Computed values

Task: estimate the PET-MAD-S 1.6 (machine-learned potential) result for Hf3Ta2NbC6 in C2/m (-2% biaxial strain in the (001) plane).
Answer: energy relative to the unstrained structure 13.57 meV atom⁻¹ and mean in-plane stress σ∥ (positive = tensile) -9.527 GPa

Q: What does MACE-MPA-0+D3(BJ) (machine-learned potential) give for trigonal Se in P3221 (+0.5% biaxial strain in the (0001) plane) (remark: doubtful: it relaxed to a cell whose proportions differ from the given one's by over 8%)?
A: The energy relative to the unstrained structure is 0.111 meV atom⁻¹ and the mean in-plane stress σ∥ (positive = tensile) is 0.119 GPa.

Task: estimate the DFT-PBEsol result for MgBeO2 in P3m1 (+0.5% uniaxial strain along [1-100]).
Answer: energy relative to the unstrained structure 0.077 meV atom⁻¹ and uniaxial stress (tension positive) 0.676 GPa

Task: estimate the DFT (LDA) result for ordered Mg0.5Zn0.5O in R-3m (-1.6% biaxial strain in the (0001) plane).
Answer: energy relative to the unstrained structure 5.798 meV atom⁻¹ and mean in-plane stress σ∥ (positive = tensile) -6.342 GPa

Q: What does CHGNet 0.3.0 (machine-learned potential) give for alpha-berlinite (AlPO4) (+6.75% shear strain between [0001] and [11-20])?
A: The energy relative to the unstrained structure is 5.853 meV atom⁻¹ and the τ is 1.823 GPa.

Q: What does PET-OMat-S (machine-learned potential) give for CdTiN2 in R-3m (+1.6% biaxial strain in the (0001) plane)?
A: The energy relative to the unstrained structure is 7.717 meV atom⁻¹ and the mean in-plane stress σ∥ (positive = tensile) is 6.487 GPa.

Q: What does MACE-MPA-0 (machine-learned potential) give for BaSrIrO4 in I4mm (-1.2% biaxial strain in the (001) plane)?
A: The energy relative to the unstrained structure is 2.893 meV atom⁻¹ and the mean in-plane stress σ∥ (positive = tensile) is -2.618 GPa.

Task: estimate the MACE-MPA-0 (machine-learned potential) result for 51R-SiC in R3m (-0.75% uniaxial strain along [0001]).
Answer: energy relative to the unstrained structure 0.997 meV atom⁻¹ and uniaxial stress (tension positive) -4.064 GPa

Q: What does MACE-MPA-0 (machine-learned potential) give for TiVO4 in Pmc21 (-1% biaxial strain in the (001) plane)?
A: The energy relative to the unstrained structure is 1.637 meV atom⁻¹ and the mean in-plane stress σ∥ (positive = tensile) is -1.376 GPa.

Q: What does MACE-MPA-0 (machine-learned potential) give for ordered NaTa0.5Nb0.5O3 in R3 (+2% biaxial strain in the (0001) plane)?
A: The energy relative to the unstrained structure is 6.742 meV atom⁻¹ and the mean in-plane stress σ∥ (positive = tensile) is 4.171 GPa.

Q: What does PET-OMat-S (machine-learned potential) give for ZnSiO3 in Ibam (-0.75% uniaxial strain along [100])?
A: The energy relative to the unstrained structure is 0.121 meV atom⁻¹ and the uniaxial stress (tension positive) is -0.337 GPa.

Task: estimate the rigid-ion Morse (force field) result for rutile GeO2 (+0.75% uniaxial strain along [001]).
Answer: energy relative to the unstrained structure 0.754 meV atom⁻¹ and uniaxial stress (tension positive) 3.404 GPa